Simulation summary

α-cristobalite SiO2(101) with 4.9 single silanols per nm², band of the Si-O stretch of OH bonded to Si (mixed with the motion of the slab's own bonds; bend of OH bonded to Si; the higher in wavenumber of 2 such; 2 modes per cell) at the reacting site before the step O-MoCl4* + SiH4 → O-MoHCl3* + SiH3Cl (earlier: MoCl5 binds at O-H and loses Cl as HCl), 1.6 nm² cell
functional: rev-vdW-DF2
remark: such values missed their lab check in r2SCAN+rVV10
harmonic freq. (intensity-weighted avg.): 947 cm^-1